First-principles data

WC gives Mg2SeTe in R3m a volume of 30 Å³/atom. PBE+U gives the potassium cobalt fluoride KCoF$_{4}$ in Amm2, No. 38 a net magnetic moment of 0.2 μB/atom.